Computed values

MgB2C2 [Pbcm] by r2SCAN → formation energy per atom -0.2 eV/atom
BaSnTeIF [P4/nmm] by optB86b-vdW → ρ_calc 5.57 g/cm3
Na2O2 [I41/acd] by r2SCAN → ρ_calc 2.48 g/cm3, E_compound − E_competing phases 16 meV atom⁻¹, atomisation energy per atom 3.14 eV/atom [observed: Na2O2 (P-62m): density = 2.61 g/cm³]
RaAg2SiS4 [Ama2] by HSE06 → formation energy per atom -1.0 eV/atom